Computed values

At the transition-state theory on rev-vdW-DF2//r2SCAN+rVV10 level, tetrakis(tert-butoxo)hafnium adsorbed on chlorinated m-HfO2(-111) (2.3 terminal Cl/nm², 6.9 bridging Cl/nm²) (1.31 nm² cell, gas at 10 Pa) (remark: not checked against measurements; includes the strain of a crowded layer) shows a log10 of the equilibrium fractional coverage by the intact molecule, ignoring reactions (250 °C) of -7.7.
At the transition-state theory on optB88-vdW//r2SCAN+rVV10 level, RuO4 adsorbed on a full inhibitor layer of isopropanol (bound by iPrOH → C3H7O* + ½ H2; 3.4 per nm²) on Cu (111), bare (1.48 nm² cell, gas at 10 Pa) (remark: not checked against measurements; the inhibitors move aside, over an unknown barrier; with estimated vibrations) shows a log10 of the equilibrium fractional coverage by the intact molecule, ignoring reactions (250 °C) of 0.0.
According to transition-state theory on r2SCAN+rVV10, tetrakis(dimethylamido)hafnium adsorbed on a full inhibitor layer of butanal (bound by butanal → C4H7O* + ½ H2; 6.1 per nm²) on Co (0001), bare (1.47 nm² cell, gas at 10 Pa) (remark: not checked against measurements; with estimated vibrations) has a log10 of the equilibrium fractional coverage by the intact molecule, ignoring reactions (250 °C) of -10.5.
According to transition-state theory on r2SCAN+rVV10, MoO2Cl2 adsorbed on a full inhibitor layer of acetic acid (bound by AcOH → C2H3O2* + ½ H2; 7.2 per nm²) on Pt (111), bare (1.67 nm² cell, gas at 10 Pa) (remark: not checked against measurements; with estimated vibrations) has a log10 of the equilibrium fractional coverage by the intact molecule, ignoring reactions (400 °C) of -8.8.
At the transition-state theory on optB88-vdW//r2SCAN+rVV10 level, HfCl4 adsorbed on a full inhibitor layer of pyridine (bound by pyridine → C5H4N* + ½ H2; 5.2 per nm²), less one molecule per cell, on pristine cubic TaN(100), distorted (1.54 nm² cell, gas at 10 Pa) (remark: not checked against measurements; its electronic state is in doubt; the ideal slab's distortion is peculiar to this cell; with estimated vibrations) shows a log10 of the equilibrium fractional coverage by the intact molecule, ignoring reactions (250 °C) of 0.0.
According to transition-state theory on optB88-vdW//r2SCAN+rVV10, MoCl5 adsorbed on amorphous Si2N2O with surface coverages of 1.7 nm⁻² for NH2, 3.4 nm⁻² for OH and 3.4 nm⁻² for NH (1.18 nm² cell, gas at 10 Pa) (remark: not checked against measurements; includes a surface proton's move; one patch of a glass that a learned potential made; the slab has a lower form) has a log10 of the equilibrium fractional coverage by the intact molecule, ignoring reactions (250 °C) of -1.4.
At the transition-state theory on rev-vdW-DF2//r2SCAN+rVV10 level, bis(cyclopentadienyl)dihydridomolybdenum adsorbed on a full inhibitor layer of acetic acid (bound by AcOH + NH2* → C2H3O2* + NH3; 4.3 per nm²) on amorphous Si3N4 film surface with NH2 and NH site densities of 4.3 and 4.3 nm⁻², respectively (1.16 nm² cell, gas at 10 Pa) (remark: not checked against measurements; one patch of a glass that a learned potential made; the slab has a lower form; with estimated vibrations) shows a log10 of the equilibrium fractional coverage by the intact molecule, ignoring reactions (250 °C) of -6.7.
According to transition-state theory on rev-vdW-DF2//r2SCAN+rVV10, tricarbonyl(trimethylenemethane)ruthenium adsorbed on a full inhibitor layer of (dimethylamino)trimethylsilane (bound by SiMe3(NMe2) → SiC3H9* + C2H6N*; 1.2 per nm²), less one molecule per cell, on tungsten (110) surface with an ordered (2×1) oxygen adlayer in three-fold hollows at half-monolayer coverage (1.70 nm² cell, gas at 10 Pa) (remark: not checked against measurements; with estimated vibrations) has a log10 of the equilibrium fractional coverage by the intact molecule, ignoring reactions (250 °C) of -8.1.
At the transition-state theory on r2SCAN+rVV10 level, bis(ethylcyclopentadienyl)ruthenium adsorbed on a full inhibitor layer of (dimethylamino)trimethylsilane (bound by SiMe3(NMe2) → SiC3H9* + C2H6N*; 1.1 per nm²) on Mo(110), with half a layer of O in threefold hollows (2×1) (1.82 nm² cell, gas at 10 Pa) (remark: not checked against measurements; with estimated vibrations) shows a log10 of the equilibrium fractional coverage by the intact molecule, ignoring reactions (250 °C) of -6.3.
According to transition-state theory on r2SCAN+rVV10, bis(ethylcyclopentadienyl)ruthenium adsorbed on a full inhibitor layer of (dimethylamino)trimethylsilane (bound by SiMe3(NMe2) → SiC5H14N* + ½ H2; 2.0 per nm²) on Rh (111), bare (0.99 nm² cell, gas at 10 Pa) (remark: not checked against measurements; crowded by its periodic images; r2SCAN+rVV10's magnetism here may be an artefact; with estimated vibrations) has a log10 of the equilibrium fractional coverage by the intact molecule, ignoring reactions (250 °C) of -4.6.
At the transition-state theory on optB88-vdW//r2SCAN+rVV10 level, bis(ethylcyclopentadienyl)ruthenium adsorbed on a full inhibitor layer of 3-hexyne (bound by hexyne + H* → C6H11*; 2.7 per nm²), less one molecule per cell, on amorphous MoO3 with 4.1 OH per nm² (a model of molybdenum's native oxide) (1.46 nm² cell, gas at 10 Pa) (remark: not checked against measurements; one patch of a glass that a learned potential made; with estimated vibrations) shows a log10 of the equilibrium fractional coverage by the intact molecule, ignoring reactions (250 °C) of -4.6.
At the transition-state theory on rev-vdW-DF2//r2SCAN+rVV10 level, bis(ethylcyclopentadienyl)ruthenium adsorbed on a full inhibitor layer of butanethiol (bound by BuSH + OH* → C4H9S* + H2O; 5.5 per nm²), less one molecule per cell, on hydroxyl-covered wurtzite ZnO(0001) (bridging OH coverage 5.6 nm⁻²) (1.44 nm² cell, gas at 10 Pa) (remark: not checked against measurements; the polar slab has an unscreened field; with estimated vibrations) shows a log10 of the equilibrium fractional coverage by the intact molecule, ignoring reactions (250 °C) of -10.3.